compound & space group & case & functional & result \\
\hline
ZrSnO4 & Cmmm & - & r2SCAN meta-GGA & volume 12.5 Å³/atom \\
Y5Sn3 & P63/mcm & - & r2SCAN meta-GGA & shear modulus 48 GPa; Young's modulus 116 GPa \\
β-bismuth tantalate & - & cobalt interstitial & r2SCAN, against HSE06's band edges & defect's deepest level, from the nearer band edge 1.80 eV \\
yttrium borate (YBO3) & Cmcm & (110) slab & r2SCAN+rVV10 & semilocal electron affinity 0.60 eV; semilocal ionisation energy 6.46 eV \\